{"formula": "Ag2IrNiCu2Al2", "sg": "P-4m2, tetragonal", "xc": "DFT (PBEsol)", "mean density of states in a window of roughly ±0.2 eV centred on E_F [states/eV per atom]": 0.347}
{"formula": "Sc2C", "sg": "P6_3mc, hexagonal", "xc": "DFT (PBEsol)", "mean density of states in a window of roughly ±0.2 eV centred on E_F [states/eV per atom]": 0.861, "isotropically averaged Drude plasma energy [eV]": 2.183, "intraband plasma energy for polarisation parallel to the basal plane [eV]": 2.505, "intraband plasma energy for polarisation parallel to the c axis [eV]": 1.321, "bulk resistivity × MFP, directional mean [10⁻¹⁶ Ω m²]": 19.48, "in-plane ρ_0 × λ (⊥ c) [10⁻¹⁶ Ω m²]": 15.10}
{"formula": "YNbSi", "sg": "P4/nmm, tetragonal", "xc": "HISS", "mean density of states in a window of roughly ±0.2 eV centred on E_F [states/eV per atom]": 0.876}
{"formula": "TiNbCN", "sg": "P4/mmm", "xc": "BEEF-vdW", "mean density of states in a window of roughly ±0.2 eV centred on E_F [states/eV per atom]": 0.400, "⟨v_F⟩ [10⁵ m/s]": 6.870}